Calculated properties

compound; symmetry; case; functional; remark; result
Dy2O3; Ia-3; Al on Dy's site, on the 8a site with 6 O neighbours at a mean 2.28 Å; r²SCAN; -; "aluminum Bader net charge at a total defect charge of +3 2.56 e; aluminum Bader net charge at a total defect charge of 0 2.58 e"
α-AlF3(01-12) with one added AlF3 unit; -; added Al atom (originally bonded to 5 F) carrying 1 Br (the surface has 1 F fewer), 1.92 nm² cell; r²SCAN+rVV10; -; "Bader charge q of the aluminum atom 2.58 e; outward shift of the Al atom 0.04 Å; shortest aluminum–surface bond length 1.83 Å; number of unbroken bonds between the Al atom and the surface 4"
adsorbate-free α-Al2O3(0001); -; top Al atom (originally bonded to 3 O) carrying 2 acac (the surface has 2 H on its O atoms), periodic surface cell, 1.37 nm² in area; r²SCAN+rVV10; "a state may be metastable; crowded by its periodic images"; "Bader charge q of the aluminum atom 2.61 e; Σq_Bader over the ligands -1.76 e; outward shift of the Al atom 1.08 Å; shortest aluminum–surface bond length 1.77 Å; number of unbroken bonds between the Al atom and the surface 3"
Al in place of Ti in the a-Al2O3 stack between TiN(001) electrodes, with an added 5.2 O/nm²; -; at interface 1, 2.0 Å away from the last atomic plane of the electrode, bonded to 5×N and 1×O, 8.6×10¹³ cm⁻²; GGA-PBEsol; "one site in one model; the defect moves or rebonds away from this site; includes another atom's leaving its site"; charge state of the Al atom by Bader charge partitioning 2.54 e
zinc-blende cadmium sulfide; -; Al atom occupying a Cd lattice site (Al_Cd); r²SCAN; -; aluminum Bader net charge at a total defect charge of +1 2.36 e
MgO; Fm-3m; Al on Mg's site; r²SCAN; -; aluminum Bader net charge at a total defect charge of +1 2.58 e
2H-molybdenum ditelluride; -; Al atom occupying a Mo lattice site (Al_Mo); r²SCAN+rVV10; this charge state isn't settled; "aluminum Bader net charge at a total defect charge of +1 1.77 e; aluminum Bader net charge at a total defect charge of 0 1.91 e"
zinc telluride; F-43m, #216; Al atom occupying a Zn lattice site (Al_Zn); r²SCAN+rVV10; -; "aluminum Bader net charge at a total defect charge of +1 2.01 e; aluminum Bader net charge at a total defect charge of -1 0.86 e"
Al substituting for Mo in an amorphous SiO2 capacitor with Mo(110) electrodes and 1.8 additional O atoms per nm²; -; electrode termination layer at interface 1, bonded to 6 Mo and 2 O atoms, sheet density 8.9×10¹³/cm²; LAK; one site in one model; charge state of the Al atom by Bader charge partitioning 1.36 e
glassy AlOF; -; top Al atom (originally bonded to 4 F and 2 O) carrying 1 CH3 (the surface has 1 F fewer), rebuilt surface, 1.39 nm² simulation cell; r²SCAN+rVV10; one site of one small amorphous model; "Bader charge q of the aluminum atom 2.55 e; Σq_Bader over the ligands -0.75 e; outward shift of the Al atom 0.07 Å; shortest aluminum–surface bond length 1.84 Å; number of unbroken bonds between the Al atom and the surface 5"
hafnon (hafnium silicate); -; interstitial Al atom (Al_i); r²SCAN; may be far off, from a poor partition; "aluminum Bader net charge at a total defect charge of +3 2.59 e; aluminum Bader net charge at a total defect charge of +1 2.57 e"
Al on Mo's site in a stack of amorphous Al2O3 between Mo(110) electrodes; -; electrode termination layer at interface 1, bonded to 3 Al and 10 Mo atoms, sheet density 8.9×10¹³/cm²; HSE06; one site in one model; charge state of the Al atom by Bader charge partitioning 0.83 e
rhombohedral barium titanate; R3m, #160; interstitial Al atom (Al_i); r²SCAN; -; aluminum Bader net charge at a total defect charge of +3 2.54 e
cristobalite-like germanium diselenide; I-42d, #122; Al atom occupying a Ge lattice site (Al_Ge); r²SCAN+rVV10; -; aluminum Bader net charge at a total defect charge of -1 2.24 e
2H-tungsten diselenide; -; interstitial Al atom (Al_i); r²SCAN+rVV10; -; "aluminum Bader net charge at a total defect charge of +2 1.99 e; aluminum Bader net charge at a total defect charge of +1 1.73 e"
Al on W's site in a stack of monoclinic HfO2(010) between W(110) electrodes with 5.6 more O per nm²; -; electrode termination layer at interface 1, bonded to 1 O and 10 W atoms, sheet density 9.4×10¹³/cm²; GGA-PBEsol; one site in one model; charge state of the Al atom by Bader charge partitioning 1.45 e